DFT results

DFT-PBEsol predicts that Ti₅NiSn₂ (I4/mcm) has a bulk modulus B of 125 GPa. DFT-r2SCAN gives TaNbO₄ (Pc) a bulk modulus B of 242 GPa. DFT-r2SCAN gives Nb15Fe16Sb16 (I-43m) a bulk modulus B of 161 GPa. r²SCAN+U predicts that Co₄Fe₈V₃O₁₈(PO₄)₃ (C2) has a bulk modulus B of 136 GPa. r²SCAN+U gives Cu₂Cr₂GeO₆ (C2/m) a bulk modulus B of 145 GPa. r²SCAN+U predicts that Fe₂O₃ (P1) has a bulk modulus B of 176 GPa. In experiments on Fe2O3 (hematite, R-3c), the bulk modulus is 202.7 GPa (polycrystal, 298 K, isothermal, ultrasonic interferometry). DFT-r2SCAN gives LiMgTi₄V₂N₈ (C222) a bulk modulus B of 248 GPa. DFT-r2SCAN gives V₃Se₄ (P6₃/m) a bulk modulus B of 48 GPa. DFT-r2SCAN gives ScHf₂TiGe₂ (P4̄m2) a bulk modulus B of 124 GPa. r²SCAN+U gives CdMn₂UO₆ (P1̄) a bulk modulus B of 114 GPa. DFT-r2SCAN gives Ti₁₁CrAl₆N₆ (P31m) a bulk modulus B of 162 GPa. DFT-r2SCAN predicts that TiTaMn₄ (P6₃mc) has a bulk modulus B of 88 GPa.